We ran HSE06 on a Cu substitutional on Si (CuSi) in 3C-carborundum in F-43m (3C polytype, charge -1, spin 1, about C3v symmetry, nucleus: Cu with 4 C at 1.99 to 2.02 Å, part of the defect and with the most spin) and found that its Voronoi spin population of the atom is 0.591 electrons, its s-orbital spin population in the atom's PAW sphere is -0.006 electrons, its l = 1 component of the spin population in the atom's PAW sphere is 0.060 electrons and its d contribution to the site's PAW-sphere spin magnetisation is 0.458 electrons.
When Y on Hf's site next to interstitial H in monoclinic HfO2 in P21/c (charge -1, spin 1/2, about C1 symmetry, nucleus: Y with 7 O at 2.15 to 2.35 Å and 1 H at 2.73 Å, part of the defect, 4.23 Å from the atom with the most spin) is calculated with DD-PBE0 on HSE06 geometries (remark: this charge is never the stable one), the Voronoi spin population of the atom is 0.000 electrons.